Calculated properties

Crystal	System	Functional	Ge-Sn Wiberg bond order (bond to the leaving group)	net atomic charge of the germanium centre from intrinsic atomic orbitals [e]	Leaving Sn atom charge (IAO) [e]
second transition state (TS2) of Ge–Sn bond oxidation by H2O2 in water, GeH2(OH)–SnH3 GeSn model cluster	3 further explicit waters, etchant at 1 mol/L, multistep oxidation; at this point: Sn-O forms, Ge-Sn breaks and O-O breaks	ωB97M-V/SMD//B3LYP-D4	0.76	0.69	0.53